trigonal Hf3ZrS8 [P-3m1], Ta at the Hf position (Ta(Hf)) (site 1 of 2), 1 in 9
functional: rVV10
substitution energy: 2.13 eV

AlB2-type ZrB2 [P6/mmm], (11-20) surface, 4.7 Å film
functional: PET-MAD-S 1.6 (machine-learned potential)
γ_surf: 3.35 J/m²

trigonal Zn2STe [P3m1]
functional: PBEsol
average volume per atom: 23.3 Å³ per atom

cubic Co4CuSi7 [P-43m]
functional: rev-vdW-DF2
remark: doubtful: it includes the strain energy of another functional's geometry
ΔH_f: -0.35 eV per atom